DFT results

1. ordered Cd0.5Hg0.5Te in P4/mmm, no. 123: LAK density of electronic states g(E) within roughly 0.2 eV on either side of the Fermi level 0.393 states/eV per atom, mean carrier speed at the Fermi energy 7.033 10⁵ m/s